Compound	Case	Theory	Result
zinc-blende ZnO	negative charge carriers (e⁻)	PBEsol on HSE06 bands	μ_drift (300 K) 390 cm²/Vs; weighted mobility μ_w at 300 K 47 cm²/Vs; diffusion constant at 300 K 10 cm²/s; transport relaxation time τ at 300 K 56 fs; acoustic phonon contribution to resistivity (to the nearest 5%) 25; highest model-predicted power factor (PF) at 300 K 5.9 μW/(cm K²)
tetragonal perovskite lead titanium oxide	holes	PBEsol on HSE06 bands with spin–orbit coupling	carrier drift mobility in the a direction at 300 K 87 cm²/Vs; drift mobility μ_c along c at T = 300 K 36 cm²/Vs
w-aluminium nitride	negative charge carriers (e⁻)	PBEsol on HSE06 bands	carrier drift mobility in the a direction at 300 K 890 cm²/Vs; drift mobility μ_c along c at T = 300 K 550 cm²/Vs